harmonic transition-state theory on RPBE//rev-vdW-DF2 predicts that the reaction CHOH* → COH* + H* on Ni-terminated δ-Ni2Si(100) (axes b < a < c) has a decadic logarithm of the forward rate coefficient in s⁻¹ at 200 °C of 6.9, a decadic logarithm of the forward rate coefficient in s⁻¹ at 300 °C of 8.1, a decadic logarithm of the forward rate coefficient in s⁻¹ at 400 °C of 8.9 and a lg(k_rev/s⁻¹) at 300 °C, site-normalised, unit coverages of 9.7.

rev-vdW-DF2//r2SCAN+rVV10 gives hexafluorobutadiene adsorbed on Si(100)-(2×1), with one OH and one H on each dimer, and every OH on the same side of the row (non-dissociative adsorption, θ = 0.85 nm⁻²) (remark: not checked against measurements; at best metastable, as a reacted form is lower in r2SCAN+rVV10) an energy of adsorption, negative when adsorption is favorable of -0.34 eV.

ωB97M-V//r2SCAN+rVV10 gives the reaction Zr* + 4 F* + TMEDA(g) → Zr vacancy + ZrF4(TMEDA)(g) (TMEDA = tetramethylethylenediamine) at a top Zr atom (originally bonded to 6 F) on β-ZrF4(-111) (1.80 nm² cell) (remark: not checked against measurements) an overall reaction energy per atom removed of 0.67 eV.

CCSD(T)//ωB97X-D3(BJ) gives the gas-phase ion-pair formation e⁻ + AlMe(OMe) → Al(OMe)⁺ + CH3⁻ + e⁻ (remark: not checked against measurements) a thermodynamic energy threshold E_thr at 0 K of 10.02 eV.

r2SCAN ΔSCF on r2SCAN+rVV10 geometries gives a surface Si atom (bonded to 3 O, and to C of the adsorbate; 1.7 Å below the adsorbate-free surface's top heavy atom) beside reacted GaMe (split into GaHO (with OH from the slab, with no bond to the surface) and CH3 (on Si)) on α-cristobalite SiO2(101) slab with single (Q3) silanols at a coverage of 4.9 nm⁻² (adsorption density 0.61 nm⁻²) (remark: its lab check passed, but had no case like this; other products may be lower) a Si 2p3/2 BE (vs. E_vac of the adsorbate-free surface, one-point calibration to experiment) of 107.89 eV, an E_B(Si 2p3/2) − E_B(substrate Si 2p3/2) of -0.76 eV, an initial-state Si 2p3/2 chemical shift referenced to the substrate signal of -0.62 eV and a ΔBE_final(Si 2p3/2) vs. substrate peak of -0.14 eV.

transition-state theory on r2SCAN+rVV10 predicts that the reaction Br* + H* → HBr(g) (recombinative desorption) at two neighbouring rebonded atoms at a step's foot (Si-Br and Ge-H) on 2×1-reconstructed Si(001) with rebonded SB steps, otherwise Cl-terminated (4.73 nm² supercell) (remark: this method missed its lab check on barriers; the products lie above the transition state; the saddle may be that of another motion) has a log10 k (k in s⁻¹) at 400 °C of -3.7, a log10 k (k in s⁻¹) at 600 °C of 0.4, a log10 k (k in s⁻¹) at 800 °C of 2.9 and a log10 k (k in s⁻¹) at 1000 °C of 4.7.

HSE06 predicts that a regular Si-O bond near the interface of SiO2 on the polar faces of 4H-SiC (0.1 Å into the amorphous SiO2 from interface 1, the Si face, (0001), of 4H-SiC against SiO2, total charge 0, reaction: Si-O + H2 → Si-H + H-O) (remark: one path at one site in one model; not checked against measurements) has an energy of the transition state with respect to the neutral site plus free H2 of 2.53 eV and a final-state energy relative to the isolated neutral site and gas-phase H2 of 1.75 eV.

B2GP-PLYP-D3(BJ)//ωB97X-D3(BJ) gives the gas-phase dissociative electron attachment e⁻ + HfCl3(NEtMe) → HfCl2(NEtMe) + Cl⁻ (remark: not checked against measurements) a thermodynamic energy threshold E_thr at 0 K of 1.87 eV.

r2SCAN predicts that the three-layer (111) twin lamella in AsIn [F-43m] (upper and lower faces combined) (remark: not checked against measurements) has a fault energy per unit area of 29.1 mJ/m² and an unrelaxed fault energy of 29.7 mJ/m².

r2SCAN gives an O atom (bonded to 1 In and 2 Zn; 3.35 Å from the defect) at an O vacancy (charge +2; the missing O was bonded to 1 In, 1 Ga and 1 Zn; nearest metals In at 2.3 Å, Zn at 2.5 Å, Ga at 2.7 Å, In at 3.4 Å and In at 3.5 Å) in amorphous multicomponent oxide with In, Ga and Zn cations in a mole ratio of 1:1:4 (remark: not checked against measurements; a learned potential made the glass; without the cell's charged background, about 0.2 eV higher per unit of positive charge; with the core hole its sign may differ) an O 1s binding energy shift in the initial-state approximation, relative to the O mean in the pristine film of -0.05 eV and an O 1s BE shift (initial state only, same atom, defective minus pristine) of 0.06 eV.

r2SCAN predicts that the Σ31 (651)[-111] symmetric tilt grain boundary in bcc Mo has a largest interstitial void radius, measured to the nearest nucleus of 2.06 angstrom.

ωB97M-V//ωB97X-D3(BJ) gives gaseous CH2ClCHCl (remark: not checked against measurements) an adiabatic EA (anion relaxes to weakly associated fragments) of 3.11 eV.

rev-vdW-DF2//r2SCAN+rVV10 predicts that the etch step *Ga + *OH + HF(g) + HF(g) → *Ga-F + HF(g) + H2O(g) (HF turning OH into H2O, with a second HF as the proton's relay) on GaAs(110), with one OH on each top Ga and one H on each top As (1.35 nm² supercell) (remark: not checked against measurements; the surface is metastable, as it has a lower form) has a forward activation barrier starting from the adsorbed reactant of 0.15 eV, a transition state energy with respect to the separated reactants of -1.25 eV, a reverse activation barrier relative to the adsorbed products of 0.19 eV and a highest overall barrier between any state and a later state, with the desorption step counted of 1.06 eV.

one-shot HSE06 on r2SCAN+rVV10 orbitals and geometries gives a free-standing (011) slab of monoclinic (P21/c) ZrO2 with 8 cation layers (before adsorption) (remark: not checked against measurements; the k-mesh can miss a band edge) an IP (average of both sides) of 7.06 eV, an electron affinity E_vac − E_C (avg. of both sides) of 1.68 eV and a theoretical E_gap (counting any surface states) of 5.38 eV.

RPBE gives S substituting for Al at the Σ3 (112)[1-10] symmetric tilt grain boundary in IrAl with the CsCl structure (one segregated atom for every 0.88 nm² of boundary) (remark: not checked against measurements) an impurity segregation energy at the most favourable site with respect to a substitutional lattice site in bulk IrAl (negative = exothermic) of -1.40 eV.

HISS predicts that the F_O defect in a-In-Ga-Zn-O with a cation ratio of In:Ga:Zn = 2:3:1 (at an O site with original Ga–O bonds of 1.86 and 2.06 Å and In–O bonds of 2.20 and 2.23 Å) (remark: a learned potential made the glass; not checked against measurements; one site in one model) has a V_O filling energy per ½F2 (charge 0 vacant, +1 occupied, ε_F at the CBM, negative if energy is released) of -4.23 eV and a V_O filling energy per ½F2 (charge +2 vacant, +1 occupied, ε_F at the CBM, negative if energy is released) of -5.59 eV.